monoclinic Sr16PdSn7O32 (space group No. 10), temperature: 300; PET-OMAD, anharmonic (SCPH), static frequency at 300 K, on a structure that the potential relaxed and DFT didn't; lowest static optical phonon frequency at Γ (SCPH, ML potential, 300 K) 9 1/cm
tetragonal Li2SrGeS4 (space group No. 121), temperature: 300; PET-MAD, anharmonic (SCPH), static frequency at 300 K, on a structure that the potential relaxed and DFT didn't; lowest static optical phonon frequency at Γ (SCPH, ML potential, 300 K) 104 1/cm
orthorhombic CsMoReO7 (space group No. 36), temperature: 300; PET-MAD, anharmonic (SCPH), static frequency at 300 K, on a structure that the potential relaxed and DFT didn't; lowest static optical phonon frequency at Γ (SCPH, ML potential, 300 K) 28 1/cm
cubic TbCu2In (space group No. 225), temperature: 300; PET-OMat, anharmonic (SCPH), static frequency at 300 K, on a structure that the potential relaxed and DFT didn't; lowest static optical phonon frequency at Γ (SCPH, ML potential, 300 K) 100 1/cm